Simulation summary

When ordered Hf14.5Ti0.5O16N9 [Cm] is calculated with r2SCAN, the formation enthalpy is -3.0 eV atom⁻¹. When LaPt3Au2 [R3m] is calculated with LDA, the formation enthalpy is -0.7 eV atom⁻¹.